Calculated properties

| compound | system | theory | remark | ground state multiplicity M |
|---|---|---|---|---|
| gaseous Co(OMe)2⁺ | cation of: dimethoxocobalt | ωB97M-V//ωB97X-D3(BJ) | - | 5 |
| gaseous Mo(C4H6)⁻ | anion of: (butadiene)molybdenum | ωB97M-V//ωB97X-D3(BJ) | a ground state's spin is unsure | 6 |
| gaseous Ru(CO)2(N2) | name: dicarbonyl(dinitrogen)ruthenium | ωB97M-V//ωB97X-D3(BJ) | - | 1 |
| gaseous AuMe2⁻ | anion of: dimethylgold | ωB97M-V//ωB97X-D3(BJ) | - | 1 |